DFT results

the gas-phase abstraction Nb((CH3)3CN)(N(CH3)2)3 + OH → Nb(CH3C(CH2)(CH3)N)(N(CH3)2)3 + H2O was studied in ωB97X-D3(BJ), where its C-H distance (reacting bond in the first reactant) equals 1.10 Å, its C-H Mayer bond order (reacting bond in the first reactant) equals 0.96, its Hirshfeld charge on the Nb in the first reactant equals 0.78 e and its Hirshfeld charge on the C at the reaction site in the first reactant equals -0.12 e.